Computed values

When Ti substituting for Al at the Σ5 (310)[001] symmetric tilt grain boundary in CsCl-type NiAl (substituting on the most compressed Al site, one solute atom per 0.78 nm²) is calculated with DFT-r2SCAN (remark: not checked against measurements), the energy change on moving the solute from a substitutional site in bulk NiAl to the segregation site is -0.16 eV.